Simulation summary

crystal & symmetry & system & method & result & experimental value \\
\hline
Ba3PtSn & Pnma & - & r²SCAN & formation energy from the elements -0.8 eV/atom & - \\
C14 Laves phase Ni$_2$U & - & - & GGA-PBE & maximum local magnetic moment 1.28 μB; saturation magnetization 0.40 T; magnitude of the spin polarization at the Fermi level 39 %; magnetic energy difference ΔE = E$_{other}$ − E$_{FM}$ (lowest-energy other order) 20 meV per magnetic atom & saturation moment per atom = 0.04 μB \\
TlI$_7$ & Pba2 & - & r2SCAN+rVV10 & average volume per atom 41 Å3/atom & - \\
FePS & P2$_1$/c & - & r2SCAN+rVV10 & average volume per atom 13 Å3/atom & - \\
Sn$_4$Ni$_5$Hf$_4$ & R3m & - & GGA-PBEsol & average volume per atom 17 Å3/atom & - \\
dimanganese nitride & P4/nmm & - & GGA-PBE & net magnetization 0.2 μ_B/atom & - \\
FeCr3O6 & R-3 & - & r2SCAN+U & maximum local magnetic moment 3.89 μB; saturation magnetization 0.00 T; magnetic energy difference ΔE = E$_{other}$ − E$_{FM}$ (lowest-energy other order) -91 meV per magnetic atom & - \\
SnCdTl$_2$S$_4$ & P4/nbm & - & HSE06 & theoretical band gap 1.5 eV & - \\
antimony pentoxide & C2/c & no spin & r2SCAN+U & formation energy from the elements -1.5 eV/atom & Sb2O5 (C2/c): formation enthalpy = -971.9 kJ/mol (298 K) \\
MoLaN$_3$ & R3c & - & r2SCAN+D4 & formation energy from the elements -1.2 eV/atom & - \\
YInAs$_2$O$_8$ & I$\bar{4}$m2 & - & r2SCANh & formation energy from the elements -2.1 eV/atom & - \\
MgNi3 & I4/mmm & - & r²SCAN & maximum local magnetic moment 0.74 μB; saturation magnetization 0.38 T; magnitude of the spin polarization at the Fermi level 63 %; magnetic energy difference ΔE = E$_{other}$ − E$_{FM}$ (lowest-energy other order) 36 meV per magnetic atom & - \\